First-principles data

When a perovskite SrTiO₃/CaHfO₃ (111) superlattice (1 and 1 cation planes in turn, stress-free, space group Pc, pseudocubic axes a ≤ b ≤ c) is calculated with PBEsol (remark: not checked against measurements; the cell is polar, so this may be a frozen ferroelectric's response; omits the quantum motion that keeps real SrTiO3 non-polar), the ionic polarisation using formal charges is 2.8 μC cm⁻².

When the cleavage of the Si–O bond in the Al silicate model cluster Si(OH)₃-OAl(OH)₂(H₂O) by aqueous HF (3 added explicit waters, c(etchant) = 1 mol/L, along the associative path) is calculated with ωB97M-V/SMD//B3LYP-D4 (remark: this method missed its lab check; includes the metal's uptake of water; the metal may hold too few waters; forms with a further bridge, which can be much lower, were left out), the relative electronic energy of intermediate 3 (adduct, separated reactants as zero) is -50.7 kJ mol⁻¹, the electronic energy of the fourth transition state relative to the separated reactants (2 H transfers) is -36.3 kJ/mol, the electronic energy of the fourth intermediate (an adduct) with respect to the isolated reactants is -71.6 kJ mol⁻¹, the electronic energy of the 5th TS (Si-O bond breaks) minus the sum of the electronic energies of the isolated reactants is -54.9 kJ mol⁻¹ and the product complex (PC) electronic energy relative to infinitely separated reactants is -77.0 kJ mol⁻¹.

We ran B2GP-PLYP-D3(BJ)//ωB97X-D3(BJ) on the gas-phase dissociative ionization e⁻ + ZnH(OEt) → Zn(OEt) + H⁺ + 2 e⁻ (remark: not checked against measurements) and found that its thermodynamic energy threshold E_thr at 0 K is 16.94 eV.

We ran binary-encounter-Bethe (BEB) theory on Hartree-Fock orbitals with an ωB97M-V threshold on gaseous HfCpMe (name: (cyclopentadienyl)(methyl)hafnium) (remark: not checked against measurements; Hartree-Fock's electronic state may differ from DFT's; spin-contaminated) and found that its Maxwellian EII rate coefficient at kT_e = 2 eV is 2.2e-15 m³/s, its Maxwellian EII rate coefficient at kT_e = 3 eV is 1e-14 m³/s, its Maxwellian EII rate coefficient at kT_e = 5 eV is 4.4e-14 m³/s and its Maxwellian EII rate coefficient at kT_e = 10 eV is 1.7e-13 m³/s.

When the reaction Al(CH3)2ClF* → Al(CH3)ClF* + CH3* on Al/Ir-terminated IrAl(110) is calculated with r2SCAN+rVV10//rev-vdW-DF2 (remark: the same calculation in rev-vdW-DF2 missed its lab check; the saddle has no imaginary mode on a rigid slab; the barrier may be too low, as DFT didn't follow the whole path; the top lies below the separated reactants or products), the E_a from the adsorbed reactant is -0.04 eV.

When a free-standing (001)-cut membrane of rutile-structured SnO₂ (P42/mnm) comprising 16 cationic layers (bare surfaces) is calculated with one-shot HSE06 on r2SCAN+rVV10 orbitals and geometries (remark: not checked against measurements; the k-mesh can miss a band edge), the mean ionization potential (IP) of the top and bottom surfaces is 7.50 eV.

We ran optB86b-vdW on r2SCAN geometries on Al on Ta's site in Ta2N [P-31m] (remark: not checked against measurements) and found that its E_sol(Al), μ_Al = E_bulk(Al), μ_Ta = E_bulk(Ta) is 1.36 eV.

We ran CCSD(T)//PBE0-D3(BJ) on the gas-phase reaction CH3CH(OH)CH2NCH2 → CH2CHCH2NCH2 + H2O (remark: the same calculation in ωB97M-V missed its lab check on main-group barriers) and found that its ΔH‡(298 K), single step is 278.1 kJ mol⁻¹.

We ran r2SCAN ΔSCF on r2SCAN+rVV10 geometries on a surface O atom (bonded to 3 Zr, and to C of the adsorbate; 0.4 Å below the adsorbate-free surface's top heavy atom) beside reacted hexafluorobutadiene (split into C4F4 (on O and Zr) and 2 × F (on Zr)) on bare monoclinic ZrO2(-111) (coverage 0.75 per nm²) (remark: its lab check passed, but had no case like this; other products may be lower) and found that its O 1s XPS binding energy referred to the vacuum level of the surface before adsorption and calibrated to a single measured peak is 537.45 eV, its oxygen 1s core-electron binding energy shift (ΔCEBE) from the same level in the substrate is 2.30 eV, its ΔBE_initial(O 1s) vs. substrate peak is 1.34 eV and its final-state relaxation term in BE(O 1s) − BE(substrate O 1s) is 0.96 eV.

When a C atom (in CO; bonded to O, and to 3 Mo of the surface; one of 2 alike) of the adsorbed product of the step Co(C5H5)(CO)* → Co(C5H5)* + CO* (earlier: CoCp(CO)2 dissociates at its bond to CO) on uncovered (110) face of molybdenum (adsorbed at a surface density of 0.89 × 10¹⁴ per cm²) is calculated with RPBE ΔSCF on r2SCAN+rVV10 geometries (remark: not checked against measurements; the product may have lower forms), the C 1s BE shift with respect to C bonded to O and Co in CoCp(CO)2 vapor, with the adsorbate-free surface's WF added is -3.56 eV.

When brittle cleavage along a (111) sheet of Ru solutes occupying Pt lattice sites in Pt [No. 225] (1 Ru per 4 primitive in-plane unit cells (planar density 3.72 × 10¹⁴ cm⁻²), electrically neutral cell, fracture plane between layers initially 2.27 Å apart) is calculated with r2SCAN (remark: a lower, probably false magnetic state was set aside), the unrelaxed E_sep (opening δ = 0.25 Å) is 0.367 J/m2, the unrelaxed E_sep (opening δ = 0.45 Å) is 0.938 J/m2, the unrelaxed E_sep (opening δ = 0.65 Å) is 1.528 J/m2, the unrelaxed E_sep (opening δ = 0.9 Å) is 2.163 J/m2, the unrelaxed E_sep (opening δ = 1.4 Å) is 3.001 J/m2 and the unrelaxed E_sep (opening δ = 2.2 Å) is 3.556 J/m2.

When the aqueous conversion of [VOF(OH)2] (tetrahedral, singlet) to [VO2F(H2O)3] (octahedral, singlet) (balanced by liquid water) is calculated with ωB97M-V/SMD//B3LYP-D4 with no outer waters (remark: not checked against measurements), the standard Gibbs free energy change at 25 °C is 29.0 kJ mol⁻¹.

We ran optB88-vdW//rev-vdW-DF2 on O-precovered Rh(111) (6.0 O per nm²) with adsorbed O₃ (surface cell area 1.01 nm²) (remark: the same calculation in rev-vdW-DF2 missed its lab check on clean surfaces; an adsorbed state may be short-lived; it may split as it lands) and found that its chemisorption or physisorption energy (negative if bound) is -2.32 eV.

When an isolated system of one neutral cobalt atom and one neutral silver atom (lowest-energy electronic solution found, head-on encounter, energy as E_CM) is calculated with scalar-relativistic Hartree-Fock (remark: not checked against measurements), the internuclear separation at closest approach for E = 1000 eV is 0.608 angstrom and the internuclear separation at closest approach for E = 3000 eV is 0.4346 angstrom.

We ran HSE06-D3(BJ)//r2SCAN+rVV10 on the ligand transfer F* + SiCl2(CH3)2 → Cl* + SiFCl(CH3)2, which hands Cl to the added Hf atom (originally bonded to 6 F) on HfF4(100) with one added HfF4 unit (1.52 nm² cell) (remark: r2SCAN+rVV10 missed its lab check on barriers) and found that its reaction barrier with respect to the adsorbed reactant is 0.74 eV, its apparent activation barrier relative to the separated reactants is 0.01 eV, its reverse reaction barrier with the products still adsorbed is 1.04 eV and its E_a,overall (largest rise from any state to a later one, incl. desorption) is 0.83 eV.

When oxygen interstitial close to the amorphous Al₂O₃/amorphous InGaZn₄O₇ interface (2.5 Å from interface 2 in a-InGaZn₄O₇, bonded to 3 In for q = 0 and to 3 In for q = -2) is calculated with r2SCAN (remark: one site in one model; shallow levels aren't counted; includes a wider rearrangement of the stack; the defect moves or rebonds away from this site), the stable defect charge at E_F − E_V = 0, with E_V that of a-InGaZn₄O₇ is 0.00 e and the stable defect charge for the Fermi level at the bottom of the conduction band of amorphous InGaZn₄O₇ is -2 e.